Simulation summary

Li6SbAs (space group Amm2) by PBEsol -> ΔH_f -0.7 eV atom⁻¹
Sn2GeSi5 (space group Amm2) by r2SCAN+rVV10 (remark: doubtful: it includes the strain energy of another functional's geometry) -> ΔH_f 0.1 eV atom⁻¹